Formula	Symmetry	Method	Shear modulus [GPa]	Young's modulus [GPa]
BaYbMg3F10	P21/c	r²SCAN	35	90
SrFe2O4	Pca21	r²SCAN	31	80
Sr4Dy4AgCu2AuTe6Se6	Pm	r²SCAN+rVV10	21	54
tetragonal YHf2Cu2	I4/mmm	r²SCAN	45	117
trigonal Li2NiGa3	P-3m1	r²SCAN	33	87
orthorhombic ZnSnO2F2	Pmmm	r²SCAN	63	165
monoclinic Lu9Fe5C9	P21/m	r²SCAN	79	195
trigonal Cd2Te3Br4	P-3m1	r²SCAN+D4	10	25
hexagonal BaMgMo3O8	P63mc	r²SCAN+U	46	119
hexagonal HfRhSi	P-62m	GGA-PBEsol	99	257
Y2Ta3Ge4	P21/c	r²SCAN	93	230
rhombohedral NiCu11Al8	R-3m	r²SCAN	41	111
orthorhombic LiPd3H4	Pbam	r²SCAN	25	69
ScRu3C	Pm-3m	r²SCAN	152	380
orthorhombic Cs7Cu7O12(O2)2	Cmcm	r²SCAN+U	5	15
Ni3PtSi4	P21/m	r²SCAN	92	236
rhombohedral AuIn3Te5	R3	r²SCAN+rVV10	11	27
tetragonal MgTiON	P4/mmm	r²SCAN	162	389
orthorhombic K2Se3 (potassium triselenide)	Immm	r²SCAN+rVV10	18	45
tetragonal Cd2InSn	P4/mmm	r²SCAN	7	19
K3As6P	P41	r²SCAN+rVV10	7	19
monoclinic Pd3TeO6	C2/m	r²SCAN	55	146
I-copper tungsten selenide	-	r²SCAN	14	35
triclinic Cu2CdP8	P1	r²SCAN+rVV10	41	105